Task: estimate the r2SCAN result for Ba₃CrS₅ [#193] (anion: S).
Answer: hydrolysis energy (forming H₂S) -0.16 eV per H₂O

Q: What does r2SCAN+rVV10 give for BiInS₂ [#11] (anion: S)?
A: The hydrolysis energy (forming H₂S) is 0.03 eV per H₂O.

Q: What does r2SCAN give for Y₄MnS₇ [#8] (anion: S)?
A: The hydrolysis energy (forming H₂S) is -0.61 eV per H₂O.